Calculated properties

bare Ru(0001), surface Ru atom (bonded to H and 9 Ru; level with the adsorbate-free surface's top heavy atom; one of 2 alike) beside intact adsorbed Ta(NtBu)(NEt2)3, coverage 0.63 per nm² | r2SCAN on r2SCAN+rVV10 geometries | ground-state QTAIM charge of Ru: -0.01 e | final-state partial charge on Ru from Bader analysis, including the charge of the core hole: -0.29 e